DFT results

NiSi2, thin (111)-oriented layer, thickness ≈ 12 Å, Ti substituted for the outermost Si
functional: PBEsol
net moment: 0.04 μB per atom

ordered Sn0.5Ge0.5O2 (P-421m), (001) facet, slab thickness = 12.2 Å
functional: PBE+D3(BJ)
surface energy: 2.41 J/m²

WMoO6 (P21/m), N substituting for O (site 6 of 6), 8.33% N
functional: B3LYP
remark: doubtful: the step to a band edge, which was taken from another method's bands, may not hold here
computed gap between filled and empty levels: 0.000 eV

ordered PbSe0.5S0.5 (P4/mmm)
functional: PBE
volume: 28.6 Å³ per atom

WMo2S6 (Cm)
functional: HSE06@PBE
computed smallest direct gap: 1.472 eV

ordered Ta0.5Nb0.5Ru (P4/mmm), (110) facet, slab thickness = 6.5 Å
functional: r2SCAN
remark: doubtful: it includes the strain energy of another functional's geometry
surface energy: 2.57 J/m²

CoNi3Si8 (Cmmm)
functional: PBE
lattice constant a: 7.662 Å
lattice constant b: 10.80 Å
lattice constant c: 3.821 Å

YSc2InN4 (C2/m), neutral In vacancy, 32-atom cell, from the pure elements
functional: SevenNet-l3i5 (machine-learned potential)
defect formation energy: 2.50 eV

ordered In0.5Ga0.5S (R3m), ultrathin sheet, 3 layers thick
functional: PBE+D3(BJ)
mean distance to the nearest neighbour: 2.446 Å
height between the outermost atoms: 20.70 Å
mean spacing of the layers: 7.881 Å

LuF3 (P-3m1), (11-20) facet, slab thickness = 3.9 Å
functional: PBE
mean distance to the nearest neighbour: 2.161 Å
distance between the film's outermost nuclei: 2.681 Å
shortest distance between two atoms: 2.158 Å

ZrO2 (Pca21), (100) surface, 13.1 Å film
functional: PBEsol
mean distance to the nearest neighbour: 2.017 Å
distance between the film's outermost nuclei: 12.61 Å
shortest distance between two atoms: 1.977 Å

In2GaSe2S (Cm), ultrathin sheet, 2 layers thick
functional: PBE+D3(BJ)
remark: doubtful
electron affinity: 4.35 eV

NaYZnN2 (I4mm), Al_Zn center, 1 of 5 replaced
functional: PBE
net spin moment of the cell: 0.969 μB
largest spin moment on one atom: 0.065 μB

HfNbSnS6 (P3m1)
functional: r²SCAN+rVV10+SOC
density of states within about 0.4 eV of the Fermi level: 0.237 states/eV per atom

KAgO2 (P21/c)
functional: HSE06@PBE
computed smallest direct gap: 2.281 eV

In4P3N (P-43m)
functional: r2SCAN
shear modulus (Hill average): 35.77 GPa
Young's modulus (Hill average): 93.33 GPa
energy of mixing from InP and InN in the F-43m structure: 105.8 meV/atom
Poisson's ratio (Hill average): 0.304
Vickers hardness (empirical estimate): 5.402 GPa
longitudinal speed of sound in a polycrystal: 4.976 km/s

TiSi (Cmmm)
functional: PBEsol
density of states within about 0.2 eV of the Fermi level: 0.565 states/eV per atom

ZrTaC2 (R-3m)
functional: PBEsol
density of states within about 0.4 eV of the Fermi level: 0.281 states/eV per atom

BaPbTi2O6 (I4mm)
functional: LDA
mean electronic relative permittivity: 7.096
long-wavelength refractive index (mean over directions): 2.664

In2AsSb (P3m1), (11-20) surface, 4.4 Å film
functional: LDA
remark: doubtful: it includes the strain energy of another functional's geometry
surface energy: 0.45 J/m²

Cd3HgZn4Se8 (R3m), neutral V_Zn center (site 2 of 2), 32-atom cell, chemical potentials of the pure elements
functional: MACE-MPA-0 (machine-learned potential)
defect formation energy: 2.20 eV

MoTeSe (C2/m), ultrathin sheet, number of layers: 1
functional: HSE06@PBE
computed smallest direct gap: 1.722 eV

ordered W0.8Mo0.2N (P-6m2), neutral V_W center (site 1 of 2), calculated in a cell of 40 atoms
functional: PBE
mean outward shift of the defect site's first shell of neighbours: 0.010 Å
largest shift of a host atom: 0.183 Å

ZrSn2PtSe8 (P2/m), sheet, 1 layer
functional: r²SCAN+D3(BJ)
ionization potential: 6.09 eV

PtNiGeSi (Pmn21)
functional: PBE
remark: doubtful: it includes the strain energy of another functional's geometry
energy of formation: -0.47 eV per atom

ordered AlP0.75Sb0.25 (P1), Si_P center (site 2 of 3), 1 of 12 replaced
functional: r2SCAN
lattice constant a: 3.975 Å
lattice constant b: 6.983 Å
lattice constant c: 6.918 Å
mean distance from the doped site to its 4 nearest neighbours: 2.413 Å
change in volume per atom: 0.612 %

HfZrSi2O8 (I-4m2), Al_Si center (site 2 of 2), 1 of 6 replaced
functional: PBEsol
remark: doubtful
net spin moment of the cell: 0.090 μB
largest spin moment on one atom: 0.008 μB

InGaAl2N4 (Pmm2), neutral Ga_i center, 32-atom cell, chemical potentials of the pure elements
functional: PBEsol
defect formation energy: 6.77 eV

In4Te2SeS (P3m1), P_S center, 1 of 4 replaced
functional: vdW-DF-C09
computed gap between filled and empty levels: 0.000 eV

Na3Bi (Fm-3m), neutral Na vacancy (next to 4 Bi and 4 Na), 32-atom cell
functional: r2SCAN
remark: doubtful
net spin moment of the cell: 0.249 μB
largest spin moment on one atom: 0.027 μB

ordered In0.5Al0.5N (P3m1), O_N center (site 2 of 6), 1 of 18 replaced
functional: PBEsol
lattice constant a: 3.307 Å
lattice constant c: 16.47 Å
mean distance from the doped site to its 4 nearest neighbours: 2.050 Å
change in volume per atom: 0.662 %

Ge2Sn3SiN8 (Pm)
functional: LDA
remark: doubtful: it includes the strain energy of another functional's geometry
energy of formation: -0.37 eV per atom